Calculated properties

cuprous oxide in R-3m, +1.2% uniaxial strain along [1-100]
functional: PBEsol
mean lateral strain ε$_{lat}$: -0.583 %

argutite (germanium dioxide), +0.75% uniaxial strain along [110]
functional: PBE
mean lateral strain ε$_{lat}$: -0.062 %

dimanganese arsenide in P4/nmm, -2.4% uniaxial strain along [110]
functional: PBEsol
mean lateral strain ε$_{lat}$: 0.474 %

wurtzite SiGe in P63mc, +1.2% uniaxial strain along [11-20]
functional: PBEsol
mean lateral strain ε$_{lat}$: -0.226 %

ordered Hf$_{0.5}$Zr$_{0.25}$Ti$_{0.25}$O$_{2}$ in P-42m, -3% uniaxial strain along [110]
functional: PBEsol
mean lateral strain ε$_{lat}$: 1.370 %

Ba2HfO4 in I4/mmm, -2% uniaxial strain along [001]
functional: PBEsol
mean lateral strain ε$_{lat}$: 0.484 %

YAlO3 in R32, -2% uniaxial strain along [0001]
functional: PBEsol
mean lateral strain ε$_{lat}$: 0.521 %

Co$_{6}$MgGe$_{6}$ in P6/mmm, +1.2% uniaxial strain along [11-20]
functional: r2SCAN
mean lateral strain ε$_{lat}$: -0.246 %

potassium hexafluorogermanate in P-3m1, -0.75% uniaxial strain along [0001]
functional: PBEsol
mean lateral strain ε$_{lat}$: 0.134 %

TlCu4Se3 in P4/mmm, -2% uniaxial strain along [001]
functional: PBEsol
mean lateral strain ε$_{lat}$: 0.817 %

BaFe2S4 in I4/m, -1% uniaxial strain along [001]
functional: LDA
mean lateral strain ε$_{lat}$: 0.186 %

15R-zinc sulfide, +0.5% uniaxial strain along [1-100]
functional: PBE
mean lateral strain ε$_{lat}$: -0.142 %